Crystal	Case	Theory	Remark	Quadrupole coupling C_Q of ¹⁷O [MHz]
amorphous InGaZnO4	O atom (bonded to 3 Ga; 2.73 Å from the defect) at an O vacancy (charge 0; the missing O was bonded to 1 In, 2 Ga and 1 Zn; nearest metals In at 1.6 Å, Zn at 2.0 Å, Ga at 2.3 Å, Ga at 2.5 Å and Ga at 2.8 Å)	HSE06 on r2SCAN geometries	such values missed their lab check; a learned potential made the glass	5.80